monoclinic indium gallium zinc oxide (InGaZnO4) (#10), Cr incorporated on the Ga sublattice, Ga and Zn ordered in rows, charge 0, spin 3/2, about Cs symmetry, nucleus: In with 6 O at 2.16 to 2.25 Å, 3.67 Å from the atom with the most spin | hybrid DFT (HSE06) (remark: the isotropic part lacks core polarization) | smallest-magnitude principal value of the ¹¹⁵In hyperfine tensor 10.4 MHz | A(¹¹⁵In) principal value (second largest in magnitude) 10.5 MHz | principal ¹¹⁵In hyperfine coupling constant of largest magnitude 12.8 MHz